Al2 Bi1 O7 Rb2 Sb1 [P3m1] by DFT-LDA (remark: doubtful: it includes the strain energy of another functional's geometry) → E_mix (ref. Rb2Sb2Al2O7 and Rb2Bi2Al2O7, both P-3m1) -1.412 meV/atom